Computed values

magnesium orthogermanate in Fd-3m | HSE06 | enthalpy of formation -2.47 eV atom⁻¹
PdPtY2 in Fm-3m | PET-MAD-S 1.6 (machine-learned potential) | enthalpy of formation -1.12 eV atom⁻¹
Mg2Zn3SSe4 in R3m, -0.8% biaxial strain in the (10-10) plane | HSE06 | calculated band-gap energy 2.65 eV
FrCdCl3 in Pm-3m, +0.75% shear strain between [110] and [001] | SG4 | minimum optical phonon frequency ω_min at the Γ point (imaginary modes negative) 44.50 cm⁻¹ | orientationally averaged electronic relative permittivity εr,∞ 3.640 | static refractive index n(0) averaged over directions 1.908
ZnLaGe2Si in I4mm | MACE-MPA-0 (machine-learned potential) | elastic stiffness coefficient c44 20.68 GPa | VRH Poisson's ratio 0.410 | aggregate compressional wave velocity VP 3.752 km/s | speed of sound (shear waves, polycrystal) 1.468 km/s | ΘD (elastic) 180.2 K
CaSr7N4 in R3m | PET-MAD-S 1.6 (machine-learned potential) | minimum optical phonon frequency ω_min at the Γ point (imaginary modes negative) 90.64 cm⁻¹
AlB2-type TiB2 in P6/mmm | PET-OMAD-S (machine-learned potential) | elastic stiffness coefficient c44 238.8 GPa | highest zone-center phonon frequency of the computed cell 886.1 cm⁻¹ | VRH Poisson's ratio 0.118 | aggregate compressional wave velocity VP 11.17 km/s | speed of sound (shear waves, polycrystal) 7.353 km/s | ΘD (elastic) 1180 K [measured: C44 250 GPa (hexagonal, single crystal, 298 K), Poisson's ratio 0.11 (298 K), longitudinal speed of sound 11285 m/s (ceramic), transverse speed of sound 7.31 km/s (typical polycrystalline ceramic, density 4.48 g/cm3), Debye temperature 1010 K]
GaRb2H5 in I4mm, lattice parameters set to Rb2AuH5 values | PBEsol | minimum optical phonon frequency ω_min at the Γ point (imaginary modes negative) -474.0 cm⁻¹